| Formula | Case | Theory | Remark | Ge Bader charge (ground state) [e] | QTAIM charge of Ge in the presence of the core hole, including the hole's charge [e] |
|---|---|---|---|---|---|
| p(2×2) asymmetric-dimer reconstruction of clean Ge(100) | surface Ge atom (bonded to 3 Ge, and to Si of the adsorbate; 0.4 Å below the adsorbate-free surface's top heavy atom) beside reacted SiH2Cl2 (split into ClH2Si (on Ge) and Cl (on Ge)), adsorption density 0.78 nm⁻² | r2SCAN on r2SCAN+rVV10 geometries | other products may be lower | -0.12 | -0.63 |